formula & space group & theory & mean atomic volume [A^3/atom] \\
\hline
tetragonal Ir3MnTi4 & I4/mmm, tetragonal & r2SCAN & 14.4 \\